## cesium uranyl tetrachloride in C2/m, monoclinic, +1.5% biaxial strain in the (001) plane
HSE06 results
remark: doubtful: the differences between the cells may be largely numerical noise or rounding
hole mass (harmonic mean over directions): 4.933 m_e

## wurtzite gallium monophosphide in P6₃mc, hexagonal, +3% shear strain between [1-100] and [0001]
PBEsol results
hole mass (harmonic mean over directions): 0.271 m_e
energy relative to the unstrained cell: 2.401 meV/atom
shear stress: 1.280 GPa
experiment: unstrained GaP (F-43m): hole mass 0.5 m_e (298 K)

## Ba2InGaO5 in Cm, +0.5% biaxial strain in the (001) plane
r2SCAN results
hole mass (harmonic mean over directions): 3.456 m_e
energy relative to the unstrained cell: 0.319 meV/atom
mean in-plane stress, positive in tension: 0.754 GPa

## NiO in R-3m
r2SCAN results
remark: doubtful
hole mass (harmonic mean over directions): 1.119 m_e
experiment: NiO (rocksalt, Fm-3m): hole mass 6 m_e